Calculated properties

Formula & Space group & System & Functional & Remark & Result \\
\hline
beta-CuCNS & P6$_3$mc & tungsten-for-copper substitution, 1/8 substitution & TASK & - & total magnetization of the cell 0.997 μ_B; maximum atom-resolved spin moment 0.434 μ_B \\
rhombohedral Na$_2$AgSbBr$_6$ & R3 & tellurium-for-bromine substitution (site 1 of 2), 1/24 substitution & DFT (PBEsol) & doubtful & total magnetization of the cell 0.249 μ_B; maximum atom-resolved spin moment 0.085 μ_B \\
orthorhombic SrSnO$_3$ & Imma & phosphorus-for-oxygen substitution (4-fold site), 2.78% P doping & DFT (r2SCAN) & - & total magnetization of the cell 1 μ_B; maximum atom-resolved spin moment 0.482 μ_B \\
monoclinic MgWO$_4$ & - & yttrium-for-magnesium substitution, 1/4 substitution & DFT (PBEsol) & - & total magnetization of the cell 1 μ_B \\
hexagonal AlSe & P6$_3$mc & bromine-for-selenium substitution (site 4 of 4), 1/24 substitution & rVV10 & doubtful: the moment doesn't fit the electron count, so bands are partly filled on this k-mesh & total magnetization of the cell 0.625 μ_B; maximum atom-resolved spin moment 0.025 μ_B \\
2H delafossite CuAlO$_2$ & - & cadmium-for-copper substitution, 1/8 substitution & PBEsol+U+D3 & - & total magnetization of the cell 0.938 μ_B; maximum atom-resolved spin moment 0.248 μ_B \\
CsAgBr2Cl & I4/mmm & neutral Br-on-Ag antisite (4-fold site), 30-atom cell & DFT (PBEsol) & doubtful: the moment doesn't fit the electron count, so bands are partly filled on this k-mesh & total magnetization of the cell 0.518 μ_B; maximum atom-resolved spin moment 0.060 μ_B \\
zinc blende ZnS & F$\bar{4}$3m & cobalt-for-zinc substitution, 1/27 substitution & B1WC & - & total magnetization of the cell 3 μ_B; maximum atom-resolved spin moment 2.409 μ_B \\
CsFeMo2O8 & P-3 & neutral Fe-on-Mo antisite, 36-atom cell & r2SCAN+rVV10 & not the ground state & total magnetization of the cell 17 μ_B; maximum atom-resolved spin moment 4.018 μ_B \\
monoclinic Ag$_2$CO$_3$ & - & iridium-for-silver substitution, 12.5% Ir doping & DFT (LDA) & doubtful: the moment doesn't fit the electron count, so bands are partly filled on this k-mesh & total magnetization of the cell 1.499 μ_B; maximum atom-resolved spin moment 0.992 μ_B \\
cubic perovskite BaZrO$_3$ & - & rhodium-for-zirconium substitution, 1/7 substitution & DFT (r2SCAN) & - & total magnetization of the cell 1 μ_B; maximum atom-resolved spin moment 0.661 μ_B \\
1T-HfS$_2$ & - & barium-for-hafnium substitution, 1/9 substitution & rVV10 & doubtful & total magnetization of the cell 0.213 μ_B; maximum atom-resolved spin moment 0.038 μ_B \\
half-Heusler TiPtGe & F$\bar{4}$3m & chromium-for-titanium substitution, 12.5% Cr doping & DFT (r2SCAN) & - & total magnetization of the cell 2 μ_B; maximum atom-resolved spin moment 2.968 μ_B \\
tetragonal HfSiO$_4$ & I4$_1$/amd & neutral hafnium monovacancy, calculated in a cell of 36 atoms & DFT (PBEsol) & - & total magnetization of the cell 1.975 μ_B; maximum atom-resolved spin moment 0.243 μ_B \\
Cu2MnSiS4 & I-42m & In substituting for Si, 1 in 5 & r2SCAN+rVV10 & - & total magnetization of the cell 24 μ_B; maximum atom-resolved spin moment 4.345 μ_B \\
orthorhombic Mg$_3$ZnSn$_2$O$_8$ & Imm2 & neutral tin monovacancy, calculated in a cell of 28 atoms & DFT (PBEsol) & - & total magnetization of the cell 4 μ_B; maximum atom-resolved spin moment 0.701 μ_B \\
wurtzite BP & P63mc & Mn substituting for B, 1 in 36 & DFT (r2SCAN) & - & total magnetization of the cell 4 μ_B; maximum atom-resolved spin moment 3.252 μ_B \\
trigonal W$_2$Se$_3$Te & P3m1 & neutral tungsten monovacancy (site 3 of 4), calculated in a cell of 36 atoms & DFT (LDA) & doubtful & total magnetization of the cell 0.000 μ_B \\
Sc7NiCl12 & R-3 & Zr substituting for Sc (next to 6 Cl), 1 in 14 & DFT (r2SCAN) & - & total magnetization of the cell 3 μ_B; maximum atom-resolved spin moment 1.140 μ_B \\
orthorhombic Co$_3$Ni$_5$ & Pmm2 & neutral cobalt monovacancy (site 1 of 3), calculated in a cell of 32 atoms & DFT (PBEsol) & doubtful & total magnetization of the cell 30.98 μ_B \\
cubic Pb$_2$AlNbO$_6$ & Fm$\bar{3}$m & bismuth-for-lead substitution, 1/8 substitution & PBEsol+SOC & doubtful: the moment doesn't fit the electron count, so bands are partly filled on this k-mesh & total magnetization of the cell 0.893 μ_B; maximum atom-resolved spin moment 0.497 μ_B; largest orbital moment magnitude on any atom 0.023 μ_B \\
triclinic Ti$_2$HgCl$_4$ & P$\bar{1}$ & sulfur-for-chlorine substitution (site 2 of 2), 1/16 substitution & r2SCAN+D3(BJ) & doubtful: the cell isn't fully relaxed & total magnetization of the cell 5 μ_B; maximum atom-resolved spin moment 1.260 μ_B \\
cubic LaOH & F$\bar{4}$3m & neutral interstitial lithium, calculated in a cell of 24 atoms & r2SCAN+rVV10 & doubtful & total magnetization of the cell 1 μ_B \\
tetragonal Ni$_2$AlO$_4$ & I4$_1$/amd & neutral aluminum monovacancy, calculated in a cell of 28 atoms & HISS & - & total magnetization of the cell 9 μ_B; maximum atom-resolved spin moment 1.437 μ_B \\
tetragonal CsK$_4$CuO$_2$Se & P4/mmm & zinc-for-copper substitution, 1/4 substitution & DD-r2SCANH & doubtful & total magnetization of the cell 1 μ_B \\
thortveitite-type Sc$_2$Ge$_2$O$_7$ & C2/m & lithium-for-germanium substitution, 1/6 substitution & DFT (PBEsol) & doubtful: the cell isn't fully relaxed & total magnetization of the cell 3 μ_B; maximum atom-resolved spin moment 0.544 μ_B \\
rhombohedral NaRhS$_2$ & R$\bar{3}$m & neutral antisite rhodium on the sulfur sublattice, calculated in a cell of 28 atoms & AM05 & - & total magnetization of the cell 1 μ_B; maximum atom-resolved spin moment 0.505 μ_B \\
rhombohedral NaICl$_2$ & R$\bar{3}$m & tellurium-for-iodine substitution, 1/7 substitution & DFT (PBEsol) & - & total magnetization of the cell 1 μ_B; maximum atom-resolved spin moment 0.343 μ_B \\
Sr4Sn2PO7 & Cmm2 & far pair & PBEsol+SOC & doubtful: the moment doesn't fit the electron count, so bands are partly filled on this k-mesh & total magnetization of the cell 0.860 μ_B; maximum atom-resolved spin moment 0.114 μ_B; largest orbital moment magnitude on any atom 0.002 μ_B \\
rhombohedral Ba$_2$LaTaO$_6$ & R$\bar{3}$ & cerium-for-lanthanum substitution, 1/4 substitution & DFT (r2SCAN) & - & total magnetization of the cell 1 μ_B; maximum atom-resolved spin moment 0.970 μ_B \\
Li2MgIrO4 & P2/m & neutral Mg vacancy, 32-atom cell & HSEsol & - & total magnetization of the cell 5.998 μ_B; maximum atom-resolved spin moment 0.881 μ_B \\
monoclinic NiWO$_4$ & C2/m & gallium-for-nickel substitution (site 2 of 2), 1/4 substitution & TASK & - & total magnetization of the cell 5.001 μ_B; maximum atom-resolved spin moment 1.612 μ_B \\